Simulation summary

A Zn atom (neighbours O at 2.00, 2.05, 2.12, 2.19 and 2.33 Å; H at 1.67 Å; nearest metal Ga at 2.82 Å; 1.67 Å from the defect) at interstitial H (charge -1; as H on metal; nearest metals Zn at 1.7 Å, Ga at 1.8 Å, Zn at 2.2 Å, Ga at 2.9 Å and Ga at 3.1 Å) in InGaZnO4 (amorphous, low density, 5.53 g/cm³) was studied in LAK ΔSCF on r2SCAN geometries (remark: not checked against measurements; a learned potential made the glass; usually not the lowest form at this charge; without the cell's charged background, about 0.2 eV higher per unit of positive charge), where its Zn 2p core-level binding energy shift relative to the Zn average in the defect-free film equals -0.51 eV.